Calculated properties

crystal	case	functional	remark	activation energy offset from molybdenum self-diffusion by vacancy hopping (migration energy difference minus vacancy binding energy) [eV]
P substituting for Mo in amorphous Mo2C	arithmetic mean over sites	RPBE on r2SCAN geometries	not checked against measurements; a learned potential made the glass; some hops end in hardly any well; some hops differ from the host atom's; sites were chosen for an easy hop of the host's atom	0.62